DFT results

When the reaction O-AlMeCl* + H2O → O-AlMe(OH)* + HCl (co-reactant's ligand exchange; following O-H* + AlMe2Cl → O-AlMeCl* + CH4; the grafted Al is bonded to one O and one OH of the surface) on hydroxylated α-cristobalite SiO2(101) (single silanols, 4.9 OH/nm²) (computational cell spanning 1.63 nm^2) is calculated with r²SCAN+rVV10, the reaction-induced change in the cell's outward surface dipole, with any gaseous byproduct removed, relative to the surface before the step is 0.35 e Å.